Simulation summary

optB88-vdW gives tetragonal Al1 Co2 Ni1 [P4/mmm] an average DOS within approximately ±0.4 eV of the Fermi level of 1.134 states/eV per atom, an electron spin polarization in an energy window around EF of -61.22 % and a largest atomic spin magnetic moment of 1.327 Bohr magnetons.
DFT (r2SCAN) predicts that monoclinic C4 Si3 V1 [Cm] has an average V-site bond length (4 nearest neighbors) of 1.970 Å.
hybrid DFT (HSE06) gives cubic C3 Ge1 Si4 [P-43m] (under biaxial strain of -1.6% in the (001) plane) a calculated band gap of 0.0 eV.
TM gives LaCoZn [P-6m2] (on the lattice of LaIrZn) an average DOS within approximately ±0.2 eV of the Fermi level of 1.072 states/eV per atom, a mean carrier speed at the Fermi energy of 2.636 10⁵ m/s, an electron spin polarization in an energy window around EF of -23.37 % and a largest atomic spin magnetic moment of 0.935 Bohr magnetons.
hybrid DFT (HSE06) gives tetragonal Cd1 K1 Na1 Te2 [I-4m2] a calculated band gap of 1.8 eV.
PET-MAD-S 1.6+D3(BJ) (machine-learned potential) predicts that rhombohedral Ca2 Pt1 Se1 [R-3m] has a bulk elastic modulus of 50 GPa.
r²SCAN+D3(BJ) gives trigonal Hf2 S3 Se3 Zr1 [P3m1] (under 2 GPa) (remark: without LO-TO splitting) a highest-frequency Γ mode without LO–TO splitting of 338 1/cm.
DFT (PBEsol) predicts that orthorhombic Au4 Cs2 K1 Rb1 Se4 [Imm2] (+2% strain along [100], no Poisson relaxation) (remark: without LO-TO splitting) has a highest-frequency Γ mode without LO–TO splitting of 235 1/cm.
MEAM (force field) predicts that tetragonal Al2 Co5 Ni1 [I4/mmm] has a V/N of 12 Å³/atom.
DFT-LDA predicts that tetragonal Ge1 Li2 Mo1 N4 [I-4] has a calculated direct gap Eg,dir of 1.653 eV.
hybrid DFT (HSE06) predicts that Ga4InSb5 [Imm2] has a ΔHf of -0.2 eV atom⁻¹.
DD-RSH-CAM predicts that cubic double perovskite barium zinc tungstate (under biaxial strain of +2.4% in the (110) plane) has a calculated band gap of 5.5 eV.